{"formula": "Cu", "sg": "Fm-3m, No. 225", "case": "W_Cu-O_i pair, 4.11 Å pair in a 108-site cell, 1 host atom common to both first shells, O–Cu coordination number 6", "xc": "r2SCAN meta-GGA", "minimum O-Cu distance [Å]": 1.94}